First-principles data

r2SCAN+rVV10 with HSE06 band edges predicts that SrCN2(11-20) (R-3m) on Cu2ZnGeSe4(101) (I-42m) has a hole barrier from SrCN2 into Cu2ZnGeSe4 of -1.59 eV and an electron barrier from Cu2ZnGeSe4 into SrCN2 of 2.03 eV.
r2SCAN+rVV10 gives a VB2(10-11) (P6/mmm)/Ca(100) (Fm-3m) junction an interface separation energy of 2.14 J m⁻², a minimum distance across the interface d_min of 2.51 Å and a Φ(VB2) − Φ(Ca) of 1.89 eV.
r2SCAN+rVV10 with HSE06 band edges predicts that Hf3Te2(001) (I4/mmm)/La2O2S(0001) (P-3m1) (remark: this method failed a lab check: a barrier's change between two metals on one substrate) has an n-type Schottky barrier height of 2.65 eV and a p-type Schottky barrier height of 1.43 eV.
r2SCAN+rVV10 with HSE06 band edges gives Al(111) (Fm-3m)/AlGaN2(100) (Pmc2_1) [wurtzite (11-20)] (remark: this method failed a lab check: a barrier's change between two metals on one substrate) an n-type Schottky barrier height of 1.67 eV and a p-type Schottky barrier height of 2.72 eV.
r2SCAN+rVV10 gives a Zr2Ni(110) (I4/mcm)/CaF2(111) (Fm-3m) junction a minimum distance across the interface d_min of 2.22 Å and an interface dipole Δ of 0.787 eV.
r2SCAN+rVV10 predicts that a ZnSe(100) (F-43m)/MgGeP2(001) (I-42d) junction has a minimum distance across the interface d_min of 2.31 Å.
r2SCAN+rVV10 predicts that a Pt(110) (Fm-3m)/ScB2(10-11) (P6/mmm) junction, fit 3 has an interface separation energy of 4.49 J m⁻², a minimum distance across the interface d_min of 2.13 Å and a Φ(Pt) − Φ(ScB2) of 1.68 eV.
Experiment gives Ti on Si a Schottky barrier for electrons of 0.5 eV (n-type Si) and a Schottky barrier for holes of 0.61 eV ((111) face, p-type). r2SCAN+rVV10 with HSE06 band edges gives Ti(0001) (P6_3/mmc)/Si(111) (Fd-3m) (remark: this method failed a lab check: a barrier's change between two metals on one substrate) an n-type Schottky barrier height of 0.331 eV and a p-type Schottky barrier height of 0.784 eV.